formula, space group, system, method, specific surface energy [J/m^2]
NiCu4Al5 (101), P4/mmm, 5.8 Å film, PBEsol, 1.73